First-principles data

compound, system, method, remark, result
atomic H adsorbed on Mo(321) precovered with 1.2 C6H6 per nm², 1.67 nm² cell, rev-vdW-DF2, this method missed its lab check on clean surfaces, formation energy (against H2(g)) -0.81 eV
an Al vacancy near the interface of pseudomorphic Al0.25Ga0.75N on GaN(0001), "3.5 Å into the Al0.25Ga0.75N from interface 2, the N face, (000-1), of GaN against Al0.25Ga0.75N, at a site bonded to 4 N, Fermi level at the VBM of GaN, against fcc Al", HISS, one site in one model; the defect moves or rebonds away from this site; a hybrid's energy for a metal is a doubtful reference; not checked against measurements, formation energy (charge +4) 6.44 eV; formation energy (charge +3) 6.88 eV; formation energy (charge +2) 8.37 eV